{"compound": "Ba4Ti3O10", "space_group": "Fmm2", "system": "temperature: 300 K", "method": "r2SCAN meta-GGA", "κph ∥ a [W m⁻¹ K⁻¹]": 4.2, "κ_lat (b axis) [W m⁻¹ K⁻¹]": 2.4, "LTC along the c-axis [W m⁻¹ K⁻¹]": 3.8}
{"compound": "kesterite Cu2ZnSnSe4", "space_group": "I-4", "system": "at 300 K", "experimental value": "thermal conductivity = 3.2 W/(m K)", "method": "r2SCAN meta-GGA", "κph ∥ a [W m⁻¹ K⁻¹]": 7.1, "κ_lat (b axis) [W m⁻¹ K⁻¹]": 7.1, "LTC along the c-axis [W m⁻¹ K⁻¹]": 7.4}
{"compound": "Na4BiPu3S8", "space_group": "R-3m", "system": "temperature: 300 K", "method": "r2SCAN meta-GGA", "κph ∥ a [W m⁻¹ K⁻¹]": 2.6, "κ_lat (b axis) [W m⁻¹ K⁻¹]": 2.6, "LTC along the c-axis [W m⁻¹ K⁻¹]": 1.5}
{"compound": "manganese(II) carbonate (MnCO3)", "space_group": "P2/c", "system": "temperature: 600 K", "method": "r2SCAN+U", "phonon thermal conductivity (κph) [W m⁻¹ K⁻¹]": 2.2, "κL (isotopically pure) [W m⁻¹ K⁻¹]": 2.2, "polycrystalline lattice thermal conductivity (100 nm grain size) [W m⁻¹ K⁻¹]": 2.0, "lattice component of thermal diffusivity [mm²/s]": 0.68, "ρc_v [MJ/(m³ K)]": 3.21, "heat-capacity-weighted anharmonic linewidth-to-frequency ratio in percent": 7.4}
{"compound": "EuIr4In2Ge4", "space_group": "I-42m", "system": "temperature: 600 K", "method": "r2SCAN meta-GGA", "κph ∥ a [W m⁻¹ K⁻¹]": 1.8, "κ_lat (b axis) [W m⁻¹ K⁻¹]": 1.8, "LTC along the c-axis [W m⁻¹ K⁻¹]": 1.8}
{"compound": "InSbSe", "space_group": "Cm", "system": "temperature: 300 K", "method": "r2SCAN+rVV10", "κph ∥ a [W m⁻¹ K⁻¹]": 2.5, "κ_lat (b axis) [W m⁻¹ K⁻¹]": 5.1, "LTC along the c-axis [W m⁻¹ K⁻¹]": 1.5}
{"compound": "clinopyroxene NaGe2VO6", "system": "temperature: 300 K", "method": "r2SCAN+U", "κph ∥ a [W m⁻¹ K⁻¹]": 4.0, "κ_lat (b axis) [W m⁻¹ K⁻¹]": 4.1, "LTC along the c-axis [W m⁻¹ K⁻¹]": 5.7}
{"compound": "sodium metastannate (Na2SnO3)", "space_group": "C2/c", "system": "temperature: 300 K", "method": "r2SCAN meta-GGA", "κph ∥ a [W m⁻¹ K⁻¹]": 6.5, "κ_lat (b axis) [W m⁻¹ K⁻¹]": 6.9, "LTC along the c-axis [W m⁻¹ K⁻¹]": 3.8}
{"compound": "Cu4HfSe4", "space_group": "I-42m", "system": "temperature: 300 K", "method": "r2SCAN meta-GGA", "κph ∥ a [W m⁻¹ K⁻¹]": 2.4, "κ_lat (b axis) [W m⁻¹ K⁻¹]": 2.4, "LTC along the c-axis [W m⁻¹ K⁻¹]": 1.9}
{"compound": "CuNi2(PO4)2", "space_group": "P21/c", "system": "at 600 K", "method": "r2SCAN+U", "phonon thermal conductivity (κph) [W m⁻¹ K⁻¹]": 4.6, "κL (isotopically pure) [W m⁻¹ K⁻¹]": 4.6, "polycrystalline lattice thermal conductivity (100 nm grain size) [W m⁻¹ K⁻¹]": 3.5, "lattice component of thermal diffusivity [mm²/s]": 1.4, "ρc_v [MJ/(m³ K)]": 3.32, "heat-capacity-weighted anharmonic linewidth-to-frequency ratio in percent": 3.2}
{"compound": "Ca5As4", "space_group": "Cmce", "system": "at 600 K", "method": "r2SCAN+rVV10", "κph ∥ a [W m⁻¹ K⁻¹]": 1.1, "κ_lat (b axis) [W m⁻¹ K⁻¹]": 0.99, "LTC along the c-axis [W m⁻¹ K⁻¹]": 1.2}
{"compound": "FePt3O8", "space_group": "P63mc", "system": "temperature: 600 K", "method": "r2SCAN meta-GGA", "κph ∥ a [W m⁻¹ K⁻¹]": 11, "κ_lat (b axis) [W m⁻¹ K⁻¹]": 11, "LTC along the c-axis [W m⁻¹ K⁻¹]": 4.0}